First-principles data

Task: estimate the RPBE//rev-vdW-DF2 result for the surface step Al(CH3)3(ads) → Al(CH3)2(ads) + CH3(ads) on Al/Ir-terminated IrAl(110) with a preadsorbed F coverage of 9.8 nm⁻² (periodic surface cell of 1.02 square nanometres) (remark: the surface itself rearranges; an adsorbed state may be short-lived; the layer rearranges into a higher form than its reference, and a lower one may exist; the layer has a lower arrangement that the search missed; the search may have missed a lower arrangement of the layer; may include a further rebuilding of the surface; an earlier saddle may be higher).
Answer: reverse reaction barrier with respect to separately adsorbed products 1.40 eV

Q: What does r2SCAN+rVV10//rev-vdW-DF2 give for CH2CHCH2(ads) → CH2CCH2(ads) + H(ads) on Ni-terminated δ-Ni2Si(100) (axes b < a < c), Cl-precovered at 1.9 nm⁻² (periodic surface cell of 1.05 square nanometres) (remark: the same calculation in rev-vdW-DF2 missed its lab check on clean surfaces' barriers; the layer rearranges into a higher form than its reference, and a lower one may exist)?
A: The reverse reaction barrier with respect to separately adsorbed products is 0.29 eV.

Q: What does rev-vdW-DF2 give for SiHCl3* dissociation into SiHCl2* and Cl* on Si-terminated NiSi2(111) with 15.6 preadsorbed Ni atoms per nm² (periodic surface cell of 1.15 square nanometres) (remark: this method missed its lab check on clean surfaces' barriers; a reactant or product has no intact minimum)?
A: The reverse reaction barrier with respect to separately adsorbed products is 0.64 eV, the saddle-point energy with respect to the gaseous reactant is -1.25 eV and the ΔE_TS relative to the clean surface (gas-phase reference for both) is -1.34 eV.

Q: What does r2SCAN+rVV10//rev-vdW-DF2 give for the reaction SiH4* + Cl* → SiH3* + HCl* on Ru/Si-terminated CsCl-type RuSi(110) precovered with 7.2 Cl per nm² (periodic surface cell of 0.97 square nanometres) (remark: the same calculation in rev-vdW-DF2 missed its lab check on clean surfaces' barriers; an adsorbed state may be short-lived; the surface itself rearranges; the layer rearranges into a higher form than its reference, and a lower one may exist)?
A: The reverse reaction barrier with respect to separately adsorbed products is 0.74 eV.